Calculated properties

Q: What does r²SCAN give for the (11-23) surface plane of AlCa3O12TbTi3 (space group R3)?
A: The surface formation energy is 1.0 J/m².

Q: What does r²SCAN give for the (1-12) surface of Be13Si3B6C2 (space group P1)?
A: The surface formation energy is 1.5 J/m².

Task: estimate the r²SCAN result for the (211) surface plane of zinc blende lithium bromide.
Answer: surface formation energy 0.3 J/m²

Task: estimate the r²SCAN result for the (110) surface plane of Cr4CuGdS8 (space group F-43m).
Answer: surface formation energy 0.7 J/m²

Task: estimate the r²SCAN result for the (301) surface plane of Al4LuMn2 (space group I4/mmm).
Answer: surface formation energy 1.5 J/m²

Task: estimate the r2SCAN+rVV10 result for the (01-18) surface of CuPt-ordered In2SbAs (space group R3m).
Answer: surface formation energy 0.6 J/m²

Task: estimate the r²SCAN result for the (100) surface plane of NiPt (space group Pmma).
Answer: surface formation energy 1.5 J/m²

Q: What does r2SCAN+rVV10 give for the (110) surface plane of nickel fluoride (space group Pbcn)?
A: The surface formation energy is 0.9 J/m².